First-principles data

GGA-PBEsol predicts that Cu3Au-type AuAg3 has an enthalpy of formation of -0.04 eV/atom. GGA-PBEsol gives AuIn2Cu2Sb [R-3m, no. 166] a bulk elastic modulus of 85 GPa. r²SCAN predicts that ordered Mg0.375Zn0.625S [P3m1, no. 156] has a lowest zone-centre optic mode frequency (negative when imaginary) of 28.50 cm⁻¹, a direction-averaged lattice contribution to the thermal conductivity at room temperature of 14.24 W/(m K), a κ_L (⊥ c, 300 K) of 16.65 W/(m K), a phonon thermal conductivity along the c-axis at room temperature of 9.425 W/(m K) and a Tr(κ_L)/3 at room temperature with zero isotopic mass variance of 14.84 W/(m K). BEEF-vdW predicts that Sc2N [I41/amd, no. 141] has an enthalpy of formation of -1.21 eV/atom. GGA-PBEsol gives Ti3InN [Pmmm, no. 47] a polycrystalline longitudinal sound velocity of 5.938 km/s, a transverse elastic wave velocity in the polycrystal of 3.108 km/s and a Debye temperature Θ_D from the average sound velocity of 422.6 K. HISS gives In3AlP3Sb [R3m, no. 160] a computed band gap E_g of 1.33 eV. GGA-PBEsol gives ordered Mg0.5Hg0.5O [P63/mmc, no. 194] an atomic volume of 13.3 A^3/atom. PET-MAD-S 1.6 (machine-learned potential) predicts that fluorite-type SrCl2 has a direction-averaged lattice contribution to the thermal conductivity at room temperature of 2.627 W/(m K) and a Tr(κ_L)/3 at room temperature with zero isotopic mass variance of 2.644 W/(m K). In the lab, it shows a thermal conductivity of 2.2074 W/(m K) (ceramic, 299.01 K, hot pressed with 3 vol% TiO2, corrected for TiO2 and radiation, radial heat flow). HSE predicts that VNbMo4 [P-3m1, no. 164] has an enthalpy of formation of -0.10 eV/atom. PET-OMat-S (machine-learned potential) predicts that full-Heusler VRu2Ga has an enthalpy of formation of -0.43 eV/atom. HSE06+D3(BJ) gives W4Se5STe2 [P1, no. 1] a computed lowest direct bandgap of 1.641 eV. PET-OMAD-S (machine-learned potential) predicts that ScHfSnN [P-3m1, no. 164] has an enthalpy of formation of -1.32 eV/atom. GGA-PBEsol predicts that SrCa2Ga4 [Immm] (+1.2% biaxial strain in the (001) plane) (remark: doubtful: the k-mesh, or the interpolation on it, may be too coarse; without LO-TO splitting) has a highest optical phonon frequency at Γ of 205 cm⁻¹. r²SCAN gives Bi2ScInO [P4/mmm, no. 123] a lowest zone-centre optic mode frequency (negative when imaginary) of -42.82 cm⁻¹. SevenNet-0 (machine-learned potential) gives Ca2Pd4SiGeSb2 [Amm2] an enthalpy of formation of -0.74 eV/atom. PET-OMat-S (machine-learned potential) predicts that Y4RuCo [I422, no. 97] (at the lattice parameters of Sc4RuCo) has a lowest zone-centre optic mode frequency (negative when imaginary) of 90.92 cm⁻¹.